Calculated properties

* As dangling bond (backed by two Ga) with O in place of the As near the interface of Al2O3 on As-terminated GaAs(001), interface 1 (Al2O3 on the upper As-terminated GaAs(001) face), 0.7 Å into the GaAs: HISS (remark: one site in one model; not checked against measurements) passivation reaction energy (negative if exothermic) exchanging atoms with O2 molecules and grey As (Fermi level at mid-gap of GaAs) -1.81 eV